{"formula": "CrMo8", "sg": "No. 139", "case": "+2% isotropic strain within the (001) plane", "xc": "DFT-HSE06", "density of states N(E) averaged over approximately E_F ± 0.2 eV [states/eV per atom]": 0.461}